{"formula": "WSi", "sg": "P4/nmm", "xc": "SCAN", "remark": "doubtful: it includes the strain energy of another functional's geometry", "formation energy [eV/atom]": -0.18}
{"formula": "GaAlPd5Ca", "sg": "Cmmm", "xc": "r²SCAN", "formation energy [eV/atom]": -0.75}
{"formula": "Ni8Co2Mn", "sg": "C2/m", "xc": "MACE-MPA-0 (machine-learned potential)", "formation energy [eV/atom]": -0.04}
{"formula": "Ag2Cu4Au3Sn3", "sg": "P3m1", "xc": "BLYP", "remark": "doubtful: it includes the strain energy of another functional's geometry", "formation energy [eV/atom]": 0.25}
{"formula": "HgSn2CdSe4", "sg": "P2/m", "xc": "r²SCAN", "remark": "doubtful: it includes the strain energy of another functional's geometry", "formation energy [eV/atom]": -0.38}
{"formula": "Zr4NiN5", "sg": "I4/m", "xc": "MS0", "remark": "doubtful: it includes the strain energy of another functional's geometry", "formation energy [eV/atom]": -1.44}
{"formula": "Ti6In2O", "sg": "P-3m1", "case": "started as P-3m1", "xc": "r²SCAN", "formation energy [eV/atom]": -0.85}
{"formula": "CdLi2SiS3Te", "sg": "Cm", "xc": "PBEsol", "formation energy [eV/atom]": -0.84}
{"formula": "ordered Ge1.5Si0.5C", "sg": "Imm2", "xc": "PET-OMAD-S (machine-learned potential)", "formation energy [eV/atom]": 0.84}
{"formula": "Ce2MoO6", "sg": "I-42m", "xc": "HSE06", "remark": "doubtful: it includes the strain energy of another functional's geometry", "formation energy [eV/atom]": -3.07}
{"formula": "V2SSe3", "sg": "Pmm2", "xc": "vdW-DF-C09", "remark": "doubtful: it includes the strain energy of another functional's geometry", "formation energy [eV/atom]": -0.87}
{"formula": "InCu3SrS4", "sg": "Ama2", "xc": "AM05", "remark": "doubtful: it includes the strain energy of another functional's geometry", "formation energy [eV/atom]": -0.68}